{"formula": "OH-terminated α-cristobalite SiO2(101) with 4.9 OH nm⁻² as single silanols", "case": "reaction O-H* + SiMe2Cl2 → O-SiMe2Cl* + HCl (first ligand exchange), periodic cell with a 1.63 nm² cross section", "xc": "transition-state theory on rev-vdW-DF2//r2SCAN+rVV10", "remark": "r2SCAN+rVV10 missed its lab check on barriers", "log10 of the gas-surface reaction rate per available site (s⁻¹) at a reactant partial pressure of 1 Torr and 100 °C": -5.9, "log10 of the gas-surface reaction rate per available site (s⁻¹) at a reactant partial pressure of 1 Torr and 200 °C": -4.6, "log10 of the gas-surface reaction rate per available site (s⁻¹) at a reactant partial pressure of 1 Torr and 300 °C": -3.7, "log10 of the gas-surface reaction rate per available site (s⁻¹) at a reactant partial pressure of 1 Torr and 400 °C": -3.1, "log10(k_f/s⁻¹) at 100 °C starting from the adsorbed pre-reaction complex": 0.5, "log10(k_f/s⁻¹) at 200 °C starting from the adsorbed pre-reaction complex": 3.0}
{"formula": "otherwise adsorbate-free Si0.5Ge0.5(001) 2×1 surface, epitaxially strained to Si (−2.0%)", "case": "reaction Si2H5* → SiH2* + SiH3* (decomposition of an adsorbed fragment; the group's SiH3 moves to a surface Si atom that is two bonds from its site, and its Si atom bonds to a surface Ge atom that is two bonds from its site) at the two atoms of one dimer (Si-Si2H5 and Si-H), 2.36 nm² slab cell", "xc": "HSE06-D3(BJ)//r2SCAN+rVV10", "remark": "not checked against measurements; one random arrangement of the alloy; other bonds change too; the product isn't quite the equation's; the reference surface isn't in its lowest form", "Δ_rE [eV]": 1.65}
{"formula": "amorphous form of GaF3", "case": "reaction Ga* + PMe3(g) → Ga(PMe3)* at a top Ga atom (originally bonded to 5 F), lateral cell area of 1.39 nm²", "xc": "rev-vdW-DF2//r2SCAN+rVV10", "remark": "not checked against measurements; a state may be metastable; one site of one small amorphous model", "reaction energy of the ligand's uptake [eV]": -1.77}
{"formula": "Pr-doped tetragonal (P42/nmc) ZrO2 with Pr on 12.5% of cation sites and compensating vacancies on 3.12% of O sites", "case": "fully relaxed Zr28Pr4O62 supercell, one special quasi-random structure", "xc": "r2SCAN", "remark": "not checked against measurements", "min(a_pc, b_pc, c_pc) [Å]": 5.162, "b_pc (a_pc ≤ b_pc ≤ c_pc) [Å]": 5.165, "longest pseudocubic lattice constant [Å]": 5.217}
{"formula": "adsorbate-free rutile-type SnO2(110)", "case": "ordered monolayer of the alcohol C18H38O (R-OH → RO* + H*, R = octadecyl, H* on a surface anion), packing density 4.66 molecules/nm², 2 per supercell", "xc": "BEEF-vdW on rev-vdW-DF2 geometries", "remark": "not checked against measurements; sensitive to the slab's thickness; protons moved, so the layer isn't quite the equation's product", "ΔE_rxn per molecule (vs uncoated surface + gas, negative if favourable) [eV]": -2.09}
{"formula": "rock-salt MgO", "case": "Rh substituting for Mg (Rh_Mg), spin magnetic moments of 1 and 0 μB in charge states +2 and +1, respectively", "xc": "r2SCAN + one-dimensional multiphonon theory with HSE06 coupling", "remark": "the carrier changes its orbital on the way; from an extrapolated curve; other routes probably dominate; such values missed their lab check badly, and real capture can be far faster", "direct multiphonon hole capture cross-section at 300 K, charge state +1 [cm²]": 2.4e-24}
{"formula": "zinc-blende ZnSe", "sg": "F-43m, cubic", "case": "Se self-interstitial (Se_i), spin magnetic moments of 1 and 0 μB in charge states +1 and 0, respectively", "xc": "DD-r2SCAN", "remark": "such values missed their lab check", "luminescence band width at 0 K for capture of an electron by the defect with charge +1 [eV]": 0.19, "spectral width of the emission at T = 0 K (h⁺ capture, initial q = 0) [eV]": 0.15}
{"formula": "interstitial W in a-C:H (36 at.% H)", "case": "E_F − E_VBM = E_g/2", "xc": "r2SCAN+rVV10 on r2SCAN geometries", "remark": "not checked against measurements; the glass is a bond-switching model; no lower charge was tried; an electronic state is unsure", "charge state with the lowest formation energy [e]": 0.00}
{"formula": "hexagonal La2O3", "case": "complex of Y substituting for La and Hf substituting for La (Y_La–Hf_La), global-minimum configuration found for each charge state", "xc": "r2SCAN", "remark": "the supercell may bias an open shell's anisotropy; not checked against measurements", "dE_f/dε for biaxial strain in the (001) plane, tension positive, q = 0 [meV/%]": 195, "strain derivative of the defect formation energy for uniaxial stress along [100] (tensile strain positive), charge state 0, minimum over defect orientations [meV/%]": 7, "strain derivative of the defect formation energy for uniaxial stress along [100] (tensile strain positive), charge state 0, maximum over defect orientations [meV/%]": 53}
{"formula": "monoclinic Ga2O3", "case": "complex of the O self-interstitial and Zr substituting for Ga (O_i–Zr_Ga), +1 charge state, on the gallium site coordinated by 6 O at 1.94 to 2.07 Å and the oxygen site coordinated by 3 Ga at 1.84 to 1.94 Å", "xc": "r2SCAN", "QTAIM charge of a single O atom 1.1 Å away from the defect centre [e]": -0.66, "QTAIM charge of a single O atom 1.5 Å away from the defect centre [e]": -0.79, "average net Bader charge of 2 oxygen atoms at a distance of 2.2 Å from the defect centre [e]": -1.31, "QTAIM charge of a single O atom 2.6 Å away from the defect centre [e]": -1.33, "QTAIM charge of a single Ga atom 2.6 Å away from the defect centre [e]": 1.96, "QTAIM charge of a single O atom 2.7 Å away from the defect centre [e]": -1.31}
{"formula": "adsorbed Pd monomer on ML 1T-HfS2", "xc": "PBEsol", "remark": "the same calculation in r2SCAN+rVV10 missed its lab check on barriers", "hopping barrier along the easiest diffusion direction [eV]": 0.830}
{"formula": "4H-SiC", "sg": "P63mc, hexagonal", "case": "complex of Ti substituting for Si and S substituting for C (Ti_Si–S_C), 4H polytype, charge +1, spin 1/2, on the quasi-cubic site of C and the quasi-cubic site of Si, about Cs symmetry, nucleus: Si with 3 C at 1.84 to 1.85 Å and 1 S at 2.17 Å, 3.78 Å from the atom with the most spin, mean of 2 alike", "xc": "r2SCAN on HSE06 geometries", "remark": "not fully relaxed", "∫(ρ↑ − ρ↓) dV over the atom's Voronoi cell [electrons]": 0.015}